Simulation summary

crystal & space group & case & functional & ionization potential [eV] \\
\hline
TlCdAsBr6 & P312 & (11-20) surface, 3.5 Å film & DFT-PBEsol & 6.4 \\
VOCl & Pmmn, orthorhombic & two-dimensional structure, 2L & LDA+U & 6.9 \\
RuBiO4 & P21/c & (001) surface, 7.3 Å film & DFT-HSE06 & 5.5 \\
Pb2CdSTe2(11-20) slab & P-3m1, trigonal & 10.8 Å thick layer & r2SCAN+SOC & 4.9 \\